First-principles data

1. Si(110) bearing one H per top Si atom, paired against amorphous SiO2 with an OH coverage of 4.1 nm⁻², initial uptake of MoOCl4 with no inhibitor, precursor gas at 10 Pa: transition-state theory on r²SCAN+rVV10 (no better than guessing on published processes) (remark: this method missed its lab check on sticking probabilities; first steps on ideal surfaces, not a film's selectivity; one patch of a glass that a learned potential made; the limits are for a further step that takes 1 s or no time; the slab has a lower form; this approach missed its lab check on selectivity; uptake on H-terminated Si(110) may be too low) lower limit of log10 of the uptake rate on H-terminated Si(110) over that on SiO2 (250 °C) -8.4, upper limit of log10 of the uptake rate on H-terminated Si(110) over that on SiO2 (250 °C) -7.2